Computed values

At the PBEsol level, intermetallic FeCo in R-3m shows a ⟨vF⟩ of 2.910 10⁵ m/s and a largest single-site spin moment (m_max) of 2.439 μB. Measurements on FeCo (Pm-3m) find an ordered moment of 2.9 μB (for Fe). At the LDA level, NaSb in P4/mmm shows a ⟨vF⟩ of 10.95 10⁵ m/s.